{"formula": "Ag₄AuIn", "sg": "C2/m", "xc": "DFT (r2SCAN)", "ratio of absorption cross-section to particle volume for a small sphere suspended in water at wavelengths of 400 to 700 nm [μm²/μm³]": 24, "ratio of absorption cross-section to particle volume for a small sphere suspended in water at wavelengths of 700 to 1350 nm [μm²/μm³]": 1.4}
{"formula": "Zr₃Ni₂RhAl₃", "sg": "P-62m", "xc": "DFT (r2SCAN)", "ratio of absorption cross-section to particle volume for a small sphere suspended in water at wavelengths of 400 to 700 nm [μm²/μm³]": 13, "ratio of absorption cross-section to particle volume for a small sphere suspended in water at wavelengths of 700 to 1350 nm [μm²/μm³]": 4.2}
{"formula": "Ti₄CON₂", "sg": "P2/m", "xc": "DFT (r2SCAN)", "ratio of absorption cross-section to particle volume for a small sphere suspended in water at wavelengths of 400 to 700 nm [μm²/μm³]": 32, "ratio of absorption cross-section to particle volume for a small sphere suspended in water at wavelengths of 700 to 1350 nm [μm²/μm³]": 4.2}
{"formula": "BaBiAs2", "sg": "C2/m", "xc": "r²SCAN+rVV10", "ratio of absorption cross-section to particle volume for a small sphere suspended in water at wavelengths of 400 to 700 nm [μm²/μm³]": 12, "ratio of absorption cross-section to particle volume for a small sphere suspended in water at wavelengths of 700 to 1350 nm [μm²/μm³]": 3.1}
{"formula": "MgAu₆In", "sg": "I4/mmm", "xc": "DFT (r2SCAN)", "ratio of absorption cross-section to particle volume for a small sphere suspended in water at wavelengths of 400 to 700 nm [μm²/μm³]": 25, "ratio of absorption cross-section to particle volume for a small sphere suspended in water at wavelengths of 700 to 1350 nm [μm²/μm³]": 2.1}
{"formula": "Ti5Mn2Ga", "sg": "I4/mmm", "xc": "DFT (r2SCAN)", "ratio of absorption cross-section to particle volume for a small sphere suspended in water at wavelengths of 400 to 700 nm [μm²/μm³]": 10, "ratio of absorption cross-section to particle volume for a small sphere suspended in water at wavelengths of 700 to 1350 nm [μm²/μm³]": 3.4}
{"formula": "Sc₂MgIr₅B₂", "sg": "P4/mbm", "xc": "DFT (r2SCAN)", "ratio of absorption cross-section to particle volume for a small sphere suspended in water at wavelengths of 400 to 700 nm [μm²/μm³]": 12, "ratio of absorption cross-section to particle volume for a small sphere suspended in water at wavelengths of 700 to 1350 nm [μm²/μm³]": 4.5}
{"formula": "Mo₂Ru₅SiB₂", "sg": "P4/mbm", "xc": "DFT (r2SCAN)", "ratio of absorption cross-section to particle volume for a small sphere suspended in water at wavelengths of 400 to 700 nm [μm²/μm³]": 8.7, "ratio of absorption cross-section to particle volume for a small sphere suspended in water at wavelengths of 700 to 1350 nm [μm²/μm³]": 2.8}
{"formula": "La2Ni3Si", "sg": "P63/mmc", "xc": "DFT (r2SCAN)", "ratio of absorption cross-section to particle volume for a small sphere suspended in water at wavelengths of 400 to 700 nm [μm²/μm³]": 13, "ratio of absorption cross-section to particle volume for a small sphere suspended in water at wavelengths of 700 to 1350 nm [μm²/μm³]": 4.1}
{"formula": "Y₃ScAl₄", "sg": "P4/mmm", "xc": "DFT (r2SCAN)", "ratio of absorption cross-section to particle volume for a small sphere suspended in water at wavelengths of 400 to 700 nm [μm²/μm³]": 13, "ratio of absorption cross-section to particle volume for a small sphere suspended in water at wavelengths of 700 to 1350 nm [μm²/μm³]": 3.3}
{"formula": "Sr₂Si", "sg": "P6₃/mmc", "xc": "DFT (r2SCAN)", "ratio of absorption cross-section to particle volume for a small sphere suspended in water at wavelengths of 400 to 700 nm [μm²/μm³]": 18, "ratio of absorption cross-section to particle volume for a small sphere suspended in water at wavelengths of 700 to 1350 nm [μm²/μm³]": 3.1}
{"formula": "ScAuIn₂", "sg": "P4/mmm", "xc": "DFT (r2SCAN)", "ratio of absorption cross-section to particle volume for a small sphere suspended in water at wavelengths of 400 to 700 nm [μm²/μm³]": 15, "ratio of absorption cross-section to particle volume for a small sphere suspended in water at wavelengths of 700 to 1350 nm [μm²/μm³]": 5.3}